{"compound": "α-Ta5Si3", "space_group": "I4/mcm", "system": "Sn substituting for Ta (11-fold site), 5% Sn", "method": "r2SCAN meta-GGA", "density of states within about 0.4 eV of the Fermi level [states/eV per atom]": 0.361}